DFT results

[rev-vdW-DF2] cyclo[C(CH(CH3)2)CHCHC(CH2)CHCH] adsorbate on the (0001) surface of ruthenium (remark: this method missed its lab check): ΔEf [CH4(g)/H2(g) reference] = 5.91 eV